Al vacancy on Al-terminated D023 Al3Zr(110), ideal cut, lowest-energy termination; RPBE + transition-state theory with r2SCAN vibrations (remark: the same calculation in r2SCAN missed its lab check on pure metals' adatoms); decimal logarithm of the defect diffusivity in cm²/s for surface migration across [1̄10] at 300 °C: -12.1; common logarithm of the surface mass-transport product δD (cm³/s) across [1̄10] in stoichiometric material at 100 °C: -34.0; common logarithm of the surface mass-transport product δD (cm³/s) across [1̄10] in stoichiometric material at 300 °C: -25.4; common logarithm of the surface mass-transport product δD (cm³/s) across [1̄10] in stoichiometric material at 400 °C: -23.0
Σ13 (510)[001] symmetric tilt grain boundary in diamond-cubic Ge; hybrid DFT (HSE06) (remark: from thin grains and few k-points, so it can be tenths of an eV off; may depend on the cell's size); calculated band gap: 0.78 eV; E_HOMO − E_VBM,bulk: -0.26 eV; lowest unoccupied state energy referenced to the bulk conduction-band minimum: -0.19 eV
cubic indium arsenide in F4̄3m, No. 216, silicon at the arsenic position (Si_{As}), charge -1, no free-carrier scattering, 1e20 defects/cm³; HSE06 (partly with r2SCAN force constants) + T-matrix and Boltzmann transport (remark: the same calculation in r2SCAN missed its lab check on dopants that give free carriers; the defect's scattering is probably a little low); average inverse phonon lifetime due to defects at 0.5 THz: 0.013 ns⁻¹; average inverse phonon lifetime due to defects at 1 THz: 0.30 ns⁻¹; average inverse phonon lifetime due to defects at 1.5 THz: 9.2 ns⁻¹; average inverse phonon lifetime due to defects at 2 THz: 16 ns⁻¹
monoclinic ZrO2 in P21/c, Cl on O's site, charge +2, spin 1/2, on the O site with 3 Zr at a mean 2.09 Å, about C1 symmetry, nucleus: Cl with 2 O at 2.40 to 2.60 Å and 4 Zr at 2.45 to 2.95 Å, part of the defect, 2.4 Å from the atom with the most spin; r2SCAN on HSE06 geometries (remark: this charge is never the stable one); ³⁵Cl NQCC: -18.6 MHz; ∫(ρ↑ − ρ↓) dV over the atom's Voronoi cell: 0.167 electrons
the reaction SiClI* → SiCl* + I* on Ni/Si-terminated NiSi(111); harmonic transition-state theory on r2SCAN+rVV10//rev-vdW-DF2 (remark: the same calculation in rev-vdW-DF2 missed its lab check on barriers; the saddle has no imaginary mode on a rigid slab; the surface itself rearranges; the barrier may be too low, as DFT didn't follow the whole path); log10 of the backward rate constant in site⁻¹ s⁻¹ at 300 °C and unit coverages: 5.1
amorphous MoO₃ with 4.1 OH/nm² (model of the native oxide on Mo), MoO2Cl2 adsorbed on a full inhibitor layer of butanethiol (bound by BuSH + OH* → C4H9S* + H2O; 4.1 per nm²), less one molecule per cell,, 1.46 nm² cell; transition-state theory on optB88-vdW//r2SCAN+rVV10 (remark: not checked against measurements; one patch of a glass that a learned potential made; with estimated vibrations); activation energy of non-dissociative desorption at 400 °C (Arrhenius): 0.99 eV; 250 °C rate constant for desorption as the intact molecule, as log10(k/s⁻¹): 7.5; 400 °C rate constant for desorption as the intact molecule, as log10(k/s⁻¹): 9.7; 550 °C rate constant for desorption as the intact molecule, as log10(k/s⁻¹): 11.0
silylated SiO₂ (α-cristobalite, (101) face) with 2.4 –OSi(CH₃)₃ and 2.4 residual OH per nm², surface Si atom (bonded to O and 2 C, and to O of the adsorbate; 1.3 Å below the adsorbate-free surface's top heavy atom) beside reacted H2O2 (split into CH4O (with CH3 from the slab, with no bond to the surface) and OH (on Si)), coverage 0.61 per nm²; r2SCAN on r2SCAN+rVV10 geometries (remark: one of several forms of this termination; other products may be lower); Si Bader charge (ground state): 3.01 e; atoms-in-molecules (AIM) charge on Si with the core vacancy present and its charge counted: 2.59 e
dicobalt hexacarbonyl tert-butylacetylene adsorbed on a free monolayer of MoS2, with one top S in 16 missing, coverage 0.72 per nm², intact; rev-vdW-DF2//r2SCAN+rVV10 (remark: not checked against measurements); binding energy to the surface (negative if bound): -0.84 eV
CoCp(CO)2 adsorbed on amorphous HfO2 with 6.7 OH per nm², coverage 0.84 per nm², intact; r2SCAN+rVV10 (remark: one small patch, and a learned potential made the glass); min. d(O–Hf), adsorbate O to surface Hf: 3.06 angstrom; O-H(surf)···O hydrogen bond length (shortest, H···O): 1.99 angstrom; largest-magnitude change in Co-C bond length on adsorption (signed): 0.036 angstrom; largest change in C-C bond length on adsorption: 0.026 angstrom
reaction Rh(acac)(cod)* → Rh(cyclo[CH2CH2CHCHCH2CHCHCH])(acac)* + H* on Rh(111) precovered with 5.1 H per nm², 1.57 nm² cell, acac: acetylacetonate, cod: 1,5-cyclooctadiene; RPBE//rev-vdW-DF2 (remark: any barrier to entering the layer is left out); energy of the activated complex relative to the reactant in the gas phase: 1.84 eV
loss of one H atom from adsorbed CH₂NH₂ to the surface, forming CH₂NH* and H*, on Al-terminated Al₃Ti(110); rev-vdW-DF2 (remark: not checked against measurements); energy change of the surface reaction, each species adsorbed on its own: 0.15 eV
cubic gallium phosphide, phosphorus self-interstitial (Pᵢ), charge 0, spin 1/2, about Cs symmetry, nucleus: P with 4 Ga at 2.36 to 2.39 Å, 3.12 Å from the atom with the most spin, mean of 2 alike; r2SCAN on HSE06 geometries (remark: the isotropic part lacks core polarization); ³¹P isotropic hyperfine interaction a_iso: 118 MHz; axial hyperfine parameter b of phosphorus-31 (with A∥ = a + 2b): 7.14 MHz
CH₃N(C)CH₂CO(ads) → CH₃N(C)CH₂(ads) + CO(ads) on Ni(111); r2SCAN+rVV10//rev-vdW-DF2 (remark: not checked against measurements); energy change of the surface reaction, each species adsorbed on its own: -0.27 eV
Ti-doped t-Hf₀.₅Zr₀.₅O₂ (P42/nmc, 6.25% Ti on cation sites), clamped to the polar phase's (001) plane at -1% biaxial strain, in its own lowest orientation, one quasi-random Hf15Zr15Ti2O64 cell; DFT (r2SCAN) (remark: the same calculation in r2SCAN+rVV10 missed its lab check; the tetragonal cell is distorted, and is tetragonal only on average; functionals disagree widely); one third of the trace of the static dielectric tensor at fixed strain: 31.7; static κ normal to the film at fixed strain, in-plane fourfold axis: 39.1; lowest principal low-frequency permittivity at constant strain, electronic plus ionic: 19.6; second-largest principal static permittivity at constant strain: 36.4; maximum principal static dielectric constant, strain-clamped: 39.2
zinc-blende ZnS in F-43m, vacancy of S next to a vacancy of S, in its lowest form at each charge; hybrid DFT (HSE06) (remark: not checked against measurements); relaxation volume ΔV_rel of the 0 charge state: -28.7 Å3; lower bound over defect orientations of the formation energy change per unit tensile biaxial strain in the (001) plane, defect charge 0: 99 meV/%; maximum dE_f/dε over defect orientations for biaxial tensile strain in the (001) plane, charge state 0: 116 meV/%; rate of change of the formation energy with uniaxial-stress tensile strain along [110], q = 0, lowest value over orientations: 29 meV/%; rate of change of the formation energy with uniaxial-stress tensile strain along [110], q = 0, highest value over orientations: 89 meV/%
non-crystalline Si₃N₄ with 4.3 surface NH₂ and 4.3 surface NH per square nanometer, reaction N-H* + Ru(EtCp)2 → N-Ru(EtCp)* + EtCpH (Ru(EtCp)2 = bis(ethylcyclopentadienyl)ruthenium), 1.16 nm² cell; ωB97M-V//r2SCAN+rVV10 (remark: not checked against measurements; its edge-sharing tetrahedra may be unusually reactive; one patch of a glass that a learned potential made; the slab has a lower form); reaction energy from the separated reactants to the adsorbed products: 1.34 eV; reaction energy from the separated reactants to the separated products: 1.82 eV; desorption energy of the gaseous by-product: 0.48 eV
diamond-structure Si asymmetric tilt GB (Σ = 3, GB planes (111̄) and (1̄1̄5), tilt axis [11̄0]); DFT (r2SCAN) (remark: not checked against measurements; a lower structure may exist); work of separation from the relaxed surface energies of the pristine crystal: 2.68 J/m²
amorphous InGaZnO₄ quenched at 3 K/ps, Zn atom (bonded to 4 O; 3.25 Å from the defect) at an O vacancy holding one H (charge +1; as H on metal; the missing O was bonded to 2 In and 1 Ga; nearest metals Ga at 1.8 Å, In at 2.0 Å, In at 2.4 Å, Zn at 3.2 Å and Zn at 3.3 Å); DFT (r2SCAN) (remark: not checked against measurements; a learned potential made the glass; without the cell's charged background, about 0.2 eV higher per unit of positive charge; with the core hole its sign may differ); initial-state zinc 1s core-electron binding energy minus its mean value in the film without defects: 0.36 eV; Zn 1s binding energy shift without final-state effects, relative to the same atom in the absence of the defect: 0.12 eV
Al(CH₃CH(CH₂)CH₃)2I on Al/Sc-terminated Al₃Sc(111); RPBE//rev-vdW-DF2 (remark: the same calculation in rev-vdW-DF2 missed its lab check; an adsorbate has partly split; some starts fell apart, so it may be short-lived); ΔE_ads (negative for stable adsorption): -0.34 eV; ΔE_form (ref. Al(s), CH₄(g), HI(g), H₂(g)): 5.00 eV
Mo(110) slab with a p(2×1) array of O adatoms in threefold-coordinated hollows (½ monolayer), C atom (in C3H9Si; bonded to 3 H and Si; one of 3 alike) of reacted SiMe3(OMe) (split into C3H9Si (on O) and CH3O (on Mo)), coverage 0.89 per nm²; r2SCAN ΔSCF on r2SCAN+rVV10 geometries (remark: its lab check passed, but had no case like this; other products may be lower); binding energy of the C 1s photoemission line (zero at the Fermi level, calibrated using one measured line): 284.14 eV
amorphous oxide of In and Zn in the atomic ratio 1:2, Zn atom (neighbours O at 1.85, 1.97 and 1.99 Å; nearest metal Zn at 2.85 Å; 2.02 Å from the defect) at an O vacancy (charge +1; the missing O was bonded to 2 In and 2 Zn; nearest metals In at 1.8 Å, Zn at 2.0 Å, In at 2.6 Å, Zn at 3.0 Å and Zn at 3.0 Å); DFT (r2SCAN) (remark: a learned potential made the glass; this form is never the stable one in HSE06); integrated s spin density within the atom's PAW sphere: 0.020 electrons; np↑ − np↓ within the atomic PAW sphere: 0.030 electrons; d-projected spin population within the atomic PAW sphere: 0.013 electrons
wurtzite gallium nitride in P6₃mc, No. 186, copper at the gallium position (Cu_{Ga}); DFT (r2SCAN) (remark: the spin is unsure); unpaired-spin count for q = +1: 3; unpaired-spin count for q = 0: 2; unpaired-spin count for q = -1: 1; unpaired-spin count for q = -2: 0.0; μ_Cu in the PAW sphere at defect charge state q = +1: 0.84 Bohr magnetons; μ_Cu in the PAW sphere at defect charge state q = 0: 0.75 Bohr magnetons
glassy Y₂O₃, reaction Y-O + HF → Y-F + H-O of one molecule with one Y-O bond, at one 2.18 Å bond picked for a low product, with the attacked Y bonded to 6 O, and the leaving O to 3 Y at angles of 98° and 110° to the bond, before the molecule comes; r2SCAN+rVV10 (remark: a learned potential made the glass); net charge on the attacked Y by Bader partitioning: 2.16 e; Bader charge on the leaving O atom: -1.43 e
isolated O⁰–K⁰ atom pair, lowest electronic state found, head-on collision, by centre-of-mass energy; scalar-relativistic CCSD(T) (remark: not checked against measurements); distance of closest approach at 1000 eV: 0.3498 angstrom; distance of closest approach at 3000 eV: 0.214 angstrom
gas-phase reaction SiH2Br2 + NH3 → SiH2Br(NH2) + HBr; CCSD(T)//PBE0-D3(BJ) (remark: not checked against measurements; the barrier from the reactants' complex may be much higher); one-step activation enthalpy at 298 K relative to the separated reactants: 25.0 kJ/mol
amorphous Al2O3 with 7.2 OH per nm², Si3H8 adsorbed, 1.11 nm² cell; optB88-vdW//r2SCAN+rVV10 (remark: not checked against measurements; includes a surface proton's move; one patch of a glass that a learned potential made; the slab has a lower form); energy change on adsorption of the intact molecule (negative if bound): -0.96 eV
polar orthorhombic (Pca21) Hf0.5Zr0.5O2 with In on 12.5% of the cation sites and Ta on 12.5% of the cation sites, stress-free, one quasi-random Hf12Zr12In4Ta4O64 cell, single domain, axis 1 the long one and 3 along the polarization as counted from fluorite; hybrid DFT (HSE06) (remark: not checked against measurements); elastic stiffness constant C11: 275 GPa; elastic stiffness constant C22: 388 GPa; elastic stiffness constant C33: 378 GPa; elastic stiffness constant C23: 124 GPa; elastic stiffness constant C13: 69 GPa; elastic stiffness constant C12: 109 GPa
amorphous Al2SiO5, one He atom; PBE0-D3(BJ) on r2SCAN+rVV10 geometries (remark: not checked against measurements; a learned potential made the glass; in some cells counted from a lower form of the glass); 5-cell median of the bottleneck energy on the easiest diffusion path through the glass, relative to the most stable site: 0.88 eV
gaseous InMe(SMe), name: (methanethiolato)(methyl)indium; ωB97M-V without VV10//ωB97X-D3(BJ) (remark: not checked against measurements); α_iso (static, electronic): 14.7 Å3
one Cl atom on free-standing monolayer h-BN with a divacancy; HSE06-D3(BJ) on r2SCAN+rVV10 geometries (remark: r2SCAN+rVV10 missed the one such barrier measured; bonds of the sheet break open; only between two bound sites, not for getting free; leaving the opening costs more; partly strain, at r2SCAN+rVV10's lattice constant); energy barrier for passing through the sheet from the landing site: 0.74 eV
brookite TiO₂(001) (Pbca, free-standing slab, 6 cation layers), indexed on a 9.2 × 5.4 × 5.1 Å cell, at -2% biaxial strain, bare; one-shot HSE06 on r2SCAN+rVV10 orbitals and geometries (remark: not checked against measurements; these methods wrongly put other TiO2 phases below rutile); energy relative to the bulk rutile (P42/mnm) phase without strain: 242.9 meV per cation; energy of the equally strained crystal that it was cut from relative to the bulk rutile (P42/mnm) phase without strain: -20.4 meV per cation
face-centered cubic lithium; DFT (PBEsol); lattice parameter a: 4.323 angstrom; vs expt.: a = 4.388 Å (γ, fcc, cold worked, below -201 C)